Q: What does r2SCAN give for rubidium tetraperoxoniobate [I-42m]?
A: The formation energy per atom is -1.53 eV/atom.

Task: estimate the a learned potential (on structures that it relaxed and DFT didn't) result for ilmenite-type manganese metastannate [R-3] (ion: Cu, by: interstitial, directions: 1).
Answer: MLIP migration barrier of interstitial Cu along the lowest-energy path 1.006 eV